At the r2SCAN+rVV10 level, a free-standing (100) film of 6 cation layers cut from polar orthorhombic (Pca21) HfO2 (polar axis c, 1×2 cell, bare, doped with 2 N for O and 1 O vacancy per 51 Å² cell, dopants in the second cation layer) (remark: not checked against measurements) shows a dopant-induced mean bond-vector change of cation layer 1 (layers counted from the face near the dopants) of 0.61 Å, a dopant-induced mean bond-vector change of cation layer 2 (layers counted from the face near the dopants) of 0.49 Å, a dopant-induced mean bond-vector change of cation layer 3 (layers counted from the face near the dopants) of 0.16 Å, a dopant-induced mean bond-vector change of cation layer 4 (layers counted from the face near the dopants) of 0.05 Å, a dopant-induced mean bond-vector change of cation layer 5 (layers counted from the face near the dopants) of 0.03 Å and a dopant-induced mean bond-vector change of cation layer 6 (layers counted from the face near the dopants) of 0.01 Å.
According to DFT (r2SCAN), the complex formed by nitrogen substituting for oxygen and hydrogen at an interstitial site in theta-Al2O3 (charge 0, at a 3-fold site of O, Cs symmetry, local vibrational mode: the highest of 2, mainly a stretch of N-H) has a change in harmonic wavenumber upon deuteration at the defect's H site of -963.1 cm-1, a H/D wavenumber ratio in the harmonic approximation on deuteration of the defect of 1.372 and an isotopic shift in harmonic frequency on replacing the defect's ¹⁴N with ¹⁵N of -7.1 cm-1.
At the DFT (r2SCAN) level, the complex formed by silicon substituting for yttrium and an oxygen vacancy defect in cubic O3Y2 (-1 charge state, on the yttrium site with 6 oxygen neighbors between 2.25 and 2.33 Å) (remark: such values missed their lab check) shows a defect-induced change in the 1s binding energy of one oxygen atom 3.7 Å from the center of the defect (initial-state model, relative to the perfect crystal) of -0.09 eV, a defect-induced change in the 1s binding energy of one oxygen atom 4.3 Å from the center of the defect (initial-state model, relative to the perfect crystal) of -0.25 eV and a defect-induced change in the 1s binding energy of one oxygen atom 4.7 Å from the center of the defect (initial-state model, relative to the perfect crystal) of -0.26 eV.
According to binary-encounter-Bethe (BEB) theory on G0W0 levels//ωB97X-D3(BJ), gaseous Ga(OH) (name: hydroxogallium) (remark: not checked against measurements) has an electron-impact total ionization cross section (TICS) at 70 eV of 5.43 Å², an electron-impact total ionization cross section (TICS) at 100 eV of 5.42 Å², an electron-impact total ionization cross section (TICS) at 200 eV of 4.63 Å², an electron-impact total ionization cross section (TICS) at 500 eV of 3.02 Å² and an electron-impact total ionization cross section (TICS) at 1000 eV of 1.95 Å².
At the r2SCAN with HSE06 band edges level, molybdenum substituting for titanium in rhombohedral BaO3Ti (space group #160) (remark: less sure for a partly filled d or f shell; a charge may not be stable; the host's gap is unsure) shows a (2+/+) double donor level above the valence band of 2.71 eV, a (2+/+) double donor level below the conduction band of 1.25 eV, a (+/0) donor level above the valence band of 2.89 eV, a donor ionization energy (+/0) of 1.07 eV, an acceptor ionization energy (0/-) of 2.95 eV and a (0/-) acceptor level below the conduction band of 1.01 eV.
At the r2SCAN+rVV10 level, a surface As atom (bonded to H and 3 Ga; 0.4 Å below the adsorbate-free surface's top heavy atom) beside the adsorbed product of the step H2 → H* + H* (H2 dissociates at a bond to H) on clean (110)-oriented GaAs surface (adsorbed at an areal density of 0.74/nm²) (remark: the product may have lower forms) shows an interatomic distance between bonded As and H atoms of 1.51 Å, a d_min(As–Ga) of 2.43 Å and a max. As-Ga bond distance of 2.54 Å.
According to DFT-PBEsol, the band of the bend of OH bonded to Hf and Si (one mode per cell) at the reacting site before the step O-HfBr3* + H2S → O-HfBr2(SH)* + HBr (earlier: HfBr4 binds at O-H and loses Br as HBr) on α-cristobalite SiO2(101) with 4.9 single silanols per nm² (1.6 nm² cell) (remark: such values missed their lab check in r2SCAN+rVV10) has a vibrational frequency in the harmonic approximation of 1151 cm-1.
At the LAK on r2SCAN geometries level, a Ga atom (neighbours O at 1.84, 1.87, 1.88 and 1.88 Å; nearest metal Zn at 2.87 Å; 2.49 Å from the defect) at interstitial H (charge +1; as a hydroxyl; nearest metals Zn at 2.3 Å, Zn at 2.4 Å, Ga at 2.5 Å, Zn at 2.8 Å and Zn at 3.0 Å) in amorphous ternary oxide containing gallium and zinc in a mole ratio of 1 to 2 (remark: such values missed their lab check; a learned potential made the glass; the sign means little, as η is near 1) shows a ⁷¹Ga quadrupole coupling constant (C_Q) of -13.0 MHz and a quadrupolar asymmetry parameter ηQ of 1.
At the HSE06-D3(BJ)//r2SCAN+rVV10 level, the reaction Sc* + 3 H(Me2amd)(g) → Sc vacancy holding 3 H + Sc(Me2amd)3(g) (Me2amd = N,N'-dimethylacetamidinate) at a top Sc atom (originally bonded to 5 O) on bare bixbyite Sc2O3(111) (1.67 nm² cell) (remark: r2SCAN+rVV10 missed its lab check on which materials etch) shows an overall reaction energy per atom removed of 0.93 eV.
At the PBEsol ΔSCF on r2SCAN+rVV10 geometries level, a C atom (in C3NiO3; bonded to O and Ni) of the adsorbed product of the step Ni(CO)4 → Ni(CO)3* + CO* on clean W(110) surface (adsorbed at an areal density of 0.88/nm²) (remark: its lab check passed, but had no case like this; the product may have lower forms) shows a C 1s core-level binding energy (CLBE, Fermi-level reference, aligned to one measured peak) of 286.01 eV.
According to DD-PBE0 on HSE06 geometries, Sc on Ga's site next to interstitial N in wurtzite GaN (space group P63mc) (charge 0, spin 1/2, about C1 symmetry, nucleus: N with 1 N at 1.34 Å, 1 Ga at 1.84 Å and 1 Sc at 2.01 Å, part of the defect and with the most spin) has an isotropic part of the nitrogen-14 hyperfine tensor of 21.4 MHz, an axial part b of the ¹⁴N hyperfine interaction (A∥ = a_iso + 2b) of 30.7 MHz, a quadrupolar coupling constant CQ for nitrogen-14 of -4.10 MHz and an integrated spin magnetization in the atom's Voronoi volume of 0.594 electrons.
At the optB86b-vdW level, anti-aligned bilayer HfS2 under interlayer sliding (initial stacking AbC AcB, final stacking AbC BaC) (out-of-plane pressure of 8 GPa, stacking labeled bottom to top, anions in uppercase) (remark: not checked against measurements) shows an interlayer shear strength of 1148 MPa.
According to HSE06 ΔSCF on r2SCAN geometries, a metal with a share of the trapped electrons at an O vacancy (charge 0) in amorphous In-Ga oxide (In:Ga = 1:2) (remark: not checked against measurements; a learned potential made the glass; some sites may ionize in a larger cell; some sites include a lasting rearrangement of the glass) has a site-averaged In 3d CLS in 5-fold oxygen coordination (5 sites, site BE minus mean In BE in the defect-free film) of -0.38 eV.
At the r2SCAN-D4//ωB97X-D3(BJ) level, the homogeneous gas-phase protolytic reaction between TiBr4 and CH3CH2OH producing Ti(CH3CH2O)Br3 and HBr (remark: the same calculation in ωB97M-V missed its lab check on activation energies) shows a ΔH‡(298 K) relative to separated reactants on the singlet surface of 4.9 kJ/mol.
At the rev-vdW-DF2 level, gaseous Os2(C5Me5)2H4 in the saturated vapor over solid Os2(C5Me5)2H4 (molecular crystal, space group P2/c, 2 formula units per primitive cell) (remark: this method missed its lab check on differences between like compounds; melting and decomposition are ignored; this method overstates metal-organics' vapor pressures, on average over tenfold; a very soft mode may overstate the entropy and pressure; this functional's sublimation energies depend on the pseudopotentials) shows a molar fraction at a saturation vapour pressure of 1 Torr of 1.
According to ωB97M-V/SMD//B3LYP-D4, solution-phase (water) cleavage of Ge-H in cluster GeH2(SiH3)-H representing SiGe, by H2O aided by H3PO4 (adduct-free direct pathway, 1 M etchant, 3 added explicit waters) (remark: this method missed its lab check) has an electronic energy of the pre-reaction complex with respect to the separated reactants of -24.2 kJ/mol, a relative electronic energy of the TS (Ge-O formation, Ge-H cleavage, 2 H transfers) vs. separated reactants of 103.6 kJ/mol and an electronic energy of the product complex relative to the isolated reactants of -0.9 kJ/mol.